Simulation summary

formula; case; method; remark; result
gaseous SiHEt; name: ethylhydridosilicon; binary-encounter-Bethe (BEB) theory on G0W0 levels//ωB97X-D3(BJ); this method missed its lab check; maximum total electron ionization cross section σ_max 10.5 Å²
gaseous SiH(OMe); name: hydrido(methoxo)silicon; binary-encounter-Bethe (BEB) theory on G0W0 levels//ωB97X-D3(BJ); this method missed its lab check; maximum total electron ionization cross section σ_max 8.67 Å²
gaseous InF3; name: indium trifluoride; binary-encounter-Bethe (BEB) theory on Hartree-Fock orbitals with an ωB97M-V threshold; this method missed its lab check; maximum total electron ionization cross section σ_max 6.44 Å²
gaseous Co(SiH3)(CO)3; name: tricarbonyl(silyl)cobalt; binary-encounter-Bethe (BEB) theory on G0W0 levels//ωB97X-D3(BJ); not checked against measurements; "maximum total electron ionization cross section σ_max 17.0 Å²; electron impact energy at maximum σ_ion 92 eV"
gaseous GaCl(OH); name: chloro(hydroxo)gallium; binary-encounter-Bethe (BEB) theory on G0W0 levels//ωB97X-D3(BJ); this method missed its lab check; maximum total electron ionization cross section σ_max 8.43 Å²
gaseous MoH2Cl4; name: tetrachlorodihydridomolybdenum; binary-encounter-Bethe (BEB) theory on G0W0 levels//ωB97X-D3(BJ); not checked against measurements; "maximum total electron ionization cross section σ_max 19.7 Å²; electron impact energy at maximum σ_ion 68 eV"
gaseous ZnMe(CH2Ph); name: (benzyl)(methyl)zinc; binary-encounter-Bethe (BEB) theory on Hartree-Fock orbitals with an ωB97M-V threshold; this method missed its lab check; maximum total electron ionization cross section σ_max 21.1 Å²
gaseous ScCl2I; name: dichloroiodoscandium; binary-encounter-Bethe (BEB) theory on G0W0 levels//ωB97X-D3(BJ); not checked against measurements; "maximum total electron ionization cross section σ_max 15.7 Å²; electron impact energy at maximum σ_ion 62 eV"